Calculated properties

## Re diffusion along the Σ7 (21-30)[0001] symmetric tilt grain boundary in hcp Ru
GGA-PBEsol results
remark: the same calculation in r2SCAN missed its lab check; may depend on the cell's width
migration activation energy E_m of interstitial(cy) Re parallel to [4-510]: 3.83 eV